gaseous WF4Cl, name: chlorotetrafluorotungsten
functional: G0W0@ωB97X-D3(BJ)//ωB97X-D3(BJ)
remark: not checked against measurements
IE of occupied level 7, numbered from the top with degenerate levels merged: 15.0 eV
IE of occupied level 8, numbered from the top with degenerate levels merged: 15.1 eV
IE of occupied level 9, numbered from the top with degenerate levels merged: 15.2 eV
IE of occupied level 10, numbered from the top with degenerate levels merged: 15.5 eV
IE of occupied level 11, numbered from the top with degenerate levels merged: 15.6 eV
IE of occupied level 12, numbered from the top with degenerate levels merged: 16.1 eV

CF2 adsorbed on GaAs(100)-(2×2), ending in As dimers with one H each, not dissociated, surface concentration 0.78E14 cm-2
functional: r2SCAN+rVV10
remark: at best metastable, as a reacted form is lower in r2SCAN+rVV10; a bond of the surface opens
sum of the net atomic Bader charges over the adsorbate: -0.79 e
adsorption-induced change in vacuum level, ΔE_vac: 0.18 eV

zircon (ZrSiO4), substitutional P on the Si site, charge -2, spin 1/2, about C1 symmetry, nucleus: O with 1 P at 1.83 Å and 2 Zr at 2.04 to 2.09 Å, 1.83 Å from the atom with the most spin
functional: DD-PBE0 on HSE06 geometries
remark: this charge is never the stable one; the sign means little, as η is near 1
quadrupolar coupling constant χ of oxygen-17: -2.87 MHz

bixbyite-phase Y2O3 (111) surface after fluorination (3.1 × 10¹⁴ bridging F atoms/cm²), O atom (in C5H7O2; bonded to C, and to Y of the surface) of reacted acetylacetone (enol) (split into C5H7O2 (on Y) and H (on O)), adsorbate coverage of 0.52 per nm²
functional: r2SCAN ΔSCF on r2SCAN+rVV10 geometries
remark: its lab check passed, but had no case like this; other products may be lower
O 1s core ionization energy (relative to the vacuum level of the surface with no adsorbate, calibrated using one experimental peak): 536.26 eV
O 1s binding energy shift relative to the substrate peak: 2.28 eV
O 1s CLS in the initial-state approximation, relative to the substrate peak: 1.47 eV
final-state term of ΔE_B(O 1s) relative to the substrate peak: 0.81 eV